DFT results

Q: What does r2SCAN+rVV10 give for CsHg3Cd3GeAs3Se12(0001) in R3, no. 146 (remark: perhaps lowered by a distortion)?
A: The surface energy σ is 0.5 J m-2.

Q: What does r2SCAN meta-GGA give for ThCr2Si2-type BaPd2As2(105)?
A: The surface energy σ is 0.6 J m-2.

Q: What does r2SCAN meta-GGA give for Cs2W6Br3Cl11(10-11) in P31c, no. 159?
A: The surface energy σ is 0.1 J m-2.

Q: What does r2SCAN+rVV10 give for BeCP2(001) in I-42d, no. 122 (remark: may be polar)?
A: The surface energy σ is 1.7 J m-2.

Q: What does r2SCAN meta-GGA give for ThZrGe2NbN7(221) in Cmm2, no. 35 (remark: may be polar)?
A: The surface energy σ is 1.3 J m-2.

Q: What does DFT (PBEsol) give for LuZrCo4(331) in F-43m, no. 216 (spin-restricted)?
A: The surface energy σ is 2.5 J m-2.

Q: What does r2SCAN meta-GGA give for YTcRu(110) in Cmcm, no. 63?
A: The surface energy σ is 1.9 J m-2.

Q: What does r2SCAN+rVV10 give for Zr5Pb2Te(130) in Cmcm, no. 63?
A: The surface energy σ is 1.4 J m-2.

Q: What does r2SCAN meta-GGA give for TiTaO3N(100) in P21, no. 4?
A: The surface energy σ is 1.5 J m-2.

Task: estimate the r2SCAN meta-GGA result for Pb3Sb4O9(10-11) in R3, no. 146 (remark: may be polar).
Answer: surface energy σ 0.4 J m-2

Task: estimate the DFT (PBEsol) result for Sc3ZnO(211) in Pm-3m, no. 221.
Answer: surface energy σ 1.7 J m-2

Q: What does r2SCAN+rVV10 give for the (51-60) surface of BaW6Te6 in P-6?
A: The surface energy σ is 0.4 J m-2.

Task: estimate the r2SCAN meta-GGA result for BaBi3O4SeCl(101) in P4/nmm, no. 129.
Answer: surface energy σ 0.5 J m-2

Task: estimate the r2SCAN meta-GGA result for CaIn4Pb4(001) in I4/mmm, no. 139.
Answer: surface energy σ 0.3 J m-2

Task: estimate the r2SCAN+rVV10 result for the (001) surface of InGaAs2 in I-42d.
Answer: surface energy σ 1.0 J m-2

Q: What does r2SCAN meta-GGA give for LaSeS(21-2) in P21/c, no. 14?
A: The surface energy σ is 0.6 J m-2.

Q: What does DFT (PBEsol) give for HfCuSi2(102) in P4/nmm, no. 129?
A: The surface energy σ is 2.0 J m-2.

Task: estimate the r2SCAN+rVV10 result for KNaMg2H2F4(210) in P4/mmm, no. 123.
Answer: surface energy σ 0.8 J m-2

Q: What does DFT (PBEsol) give for Sc3SnN(111) in Pm-3m, no. 221?
A: The surface energy σ is 1.6 J m-2.

Task: estimate the DFT (PBEsol) result for VCoB(10-10) in P-62m, no. 189.
Answer: surface energy σ 3.8 J m-2

Task: estimate the r2SCAN meta-GGA result for the (01-12) surface of Sc3Ru3RhSn in R-3m.
Answer: surface energy σ 2.2 J m-2

Q: What does r2SCAN meta-GGA give for the (20-23) surface of ScWC2 in P63/mmc?
A: The surface energy σ is 2.4 J m-2.

Q: What does r2SCAN meta-GGA give for the (0001) surface plane of carborundum (SiC) in P-3m1, no. 164?
A: The surface energy σ is 3.6 J m-2.
In experiments on SiC (hexagonal, P63mc), the mean surface energy is 3 J/m².

Task: estimate the r2SCAN+rVV10 result for the (102) surface of chalcopyrite BeSiN2 in I-42d.
Answer: surface energy σ 3.1 J m-2